Computed values

Co4Pt5Cu (P4/mmm), +3% biaxial strain in the (001) plane; LDA; density of states within about 0.2 eV of the Fermi level 1.146 states/eV per atom; spin polarisation near the Fermi level -59.21 %; largest spin moment on one atom 1.890 μB; magnetocrystalline anisotropy (positive for an easy axis) 0.308 meV/atom; magnetocrystalline anisotropy per volume (positive for an easy axis) 3.810 MJ/m³; orbital moment of the most magnetic element 0.082 μB
NaCu2LaAs2 (P-3m1), on the lattice of NaCu2LaP2; r²SCAN; density of states within about 0.2 eV of the Fermi level 0.130 states/eV per atom
vanadium rhenium sulfide VReS4 (#8), pressurized to 4 GPa; r2SCAN+D3(BJ); density of states within about 0.2 eV of the Fermi level 0.355 states/eV per atom
hafnium cobalt germanide Hf5Co4Ge (#123); GGA-PBEsol; density of states within about 0.2 eV of the Fermi level 0.902 states/eV per atom; spin polarisation near the Fermi level -11.23 %
scandium nickel oxide ScNiO3 (#161); GGA-PBEsol; density of states within about 0.2 eV of the Fermi level 0.287 states/eV per atom; spin polarisation near the Fermi level 8.20 %; shear modulus (Hill average) 64.08 GPa; Young's modulus (Hill average) 172.2 GPa; elastic constant C11 305.9 GPa; elastic constant C12 183.2 GPa
TiNb6Pb intermetallic (#38); r²SCAN; density of states within about 0.2 eV of the Fermi level 0.992 states/eV per atom
yttrium cadmium silicide Y2Cd3Si2 (#12); LDA; density of states within about 0.2 eV of the Fermi level 0.472 states/eV per atom
TiRh7 (Fm-3m); WC (remark: doubtful: the k-mesh, or the interpolation on it, may be too coarse); density of states within about 0.2 eV of the Fermi level 0.887 states/eV per atom
BaIrIn2 intermetallic (#63); GGA-PBEsol; density of states within about 0.2 eV of the Fermi level 0.483 states/eV per atom
TaCu3 intermetallic (#225); TM; density of states within about 0.2 eV of the Fermi level 0.363 states/eV per atom; mean Fermi velocity 4.623 10⁵ m/s
copper lead hydride CuPbH6 (#166); r²SCAN; density of states within about 0.2 eV of the Fermi level 0.161 states/eV per atom
Zr4VB3N2 (#166); r²SCAN; density of states within about 0.2 eV of the Fermi level 0.239 states/eV per atom